Calculated properties

Task: estimate the r2SCAN+U result for Ta2CrMg2O8 (P-1).
Answer: mean Bader basin volume (Mg) 4.7 Å³, mean Bader basin volume (Cr) 10.2 Å³, mean Bader basin volume (Ta) 9.4 Å³ and mean Bader basin volume (O) 13.7 Å³

Task: estimate the r²SCAN result for MgNi15Al4 (P4/mmm).
Answer: mean Bader basin volume (Mg) 4.7 Å³, mean Bader basin volume (Ni) 13.2 Å³ and mean Bader basin volume (Al) 5.0 Å³

Q: What does r²SCAN give for Zn2PdNi (P4/mmm)?
A: The mean Bader basin volume (Ni) is 12.5 Å³, the mean Bader basin volume (Pd) is 16.3 Å³ and the mean Bader basin volume (Zn) is 11.3 Å³.

Task: estimate the r²SCAN result for MgAuGa (Pnma).
Answer: mean Bader basin volume (Mg) 6.4 Å³, mean Bader basin volume (Au) 30.4 Å³ and mean Bader basin volume (Ga) 17.3 Å³

Task: estimate the r²SCAN result for CuIrNbMg (F-43m).
Answer: mean Bader basin volume (Mg) 5.0 Å³, mean Bader basin volume (Nb) 14.1 Å³, mean Bader basin volume (Ir) 26.3 Å³ and mean Bader basin volume (Cu) 15.4 Å³

Q: What does r²SCAN give for Ba2Pt4Zn5 (Fmmm)?
A: The mean Bader basin volume (Ba) is 26.0 Å³, the mean Bader basin volume (Pt) is 25.4 Å³ and the mean Bader basin volume (Zn) is 15.1 Å³.

Task: estimate the r²SCAN result for Sn2Pd3Sr (P6/mmm).
Answer: mean Bader basin volume (Sr) 20.0 Å³, mean Bader basin volume (Pd) 22.6 Å³ and mean Bader basin volume (Sn) 20.8 Å³

Q: What does r2SCAN+U give for Mn11Fe(PO4)12 (Pm)?
A: The mean Bader basin volume (Mn) is 8.5 Å³, the mean Bader basin volume (Fe) is 8.0 Å³, the mean Bader basin volume (P) is 2.7 Å³ and the mean Bader basin volume (O) is 14.5 Å³.

Q: What does r²SCAN give for Sr3Li4P4 (Immm)?
A: The mean Bader basin volume (Li) is 3.7 Å³, the mean Bader basin volume (Sr) is 19.1 Å³ and the mean Bader basin volume (P) is 36.9 Å³.

Task: estimate the r²SCAN result for Ti2Ni9Zn (P4/mmm).
Answer: mean Bader basin volume (Ti) 8.8 Å³, mean Bader basin volume (Ni) 11.9 Å³ and mean Bader basin volume (Zn) 10.5 Å³

Task: estimate the r2SCAN+rVV10 result for Ag5AcRa2S6 (C2/m).
Answer: mean Bader basin volume (Ag) 19.9 Å³, mean Bader basin volume (Ra) 29.8 Å³, mean Bader basin volume (Ac) 23.8 Å³ and mean Bader basin volume (S) 26.9 Å³

Task: estimate the r²SCAN result for KInW2O8 (P-3m1).
Answer: mean Bader basin volume (K) 19.8 Å³, mean Bader basin volume (In) 11.3 Å³, mean Bader basin volume (W) 11.9 Å³ and mean Bader basin volume (O) 18.8 Å³